DFT results

HSE06 hybrid DFT predicts that vacant As site near the boundary between Al₂O₃ and In₀.₅Ga₀.₅As(110) (7.1 Å into the In₀.₅Ga₀.₅As from interface 1, the upper (110) face of In₀.₅Ga₀.₅As against Al₂O₃, site bonded to 2 Ga + 2 In) (remark: one site in one model; one charge is only metastable; includes a wider rearrangement of the stack; this method missed its lab check) has an energy of the -1/-2 transition level relative to the valence-band edge of In₀.₅Ga₀.₅As of 1.14 eV, a conduction band minimum of In₀.₅Ga₀.₅As minus the (-1/-2) charge transition level of -0.62 eV, a (-1/-2) charge transition level above the VBM of amorphous Al₂O₃ of 5.17 eV, a trap depth below the conduction band of amorphous Al₂O₃, -1/-2 transition of 0.26 eV, an energy of the -1/-3 transition level relative to the valence-band edge of In₀.₅Ga₀.₅As of 1.08 eV and a conduction band minimum of In₀.₅Ga₀.₅As minus the (-1/-3) charge transition level of -0.56 eV.
HSE06 hybrid DFT predicts that near-interface Ga vacancy in a pseudomorphic In₀.₅Ga₀.₅As/InP(001) heterostructure (2.3 Å into the In₀.₅Ga₀.₅As from interface 1, site bonded to 4 As) (remark: one site in one model; one charge is only metastable; this method missed its lab check) has an energy of the -2/-3 transition level relative to the valence-band edge of In₀.₅Ga₀.₅As of 0.56 eV, a conduction band minimum of In₀.₅Ga₀.₅As minus the (-2/-3) charge transition level of -0.05 eV, an energy of the -2/-3 transition level relative to the valence-band edge of InP of 1.03 eV and a conduction band minimum of InP minus the (-2/-3) charge transition level of 0.29 eV.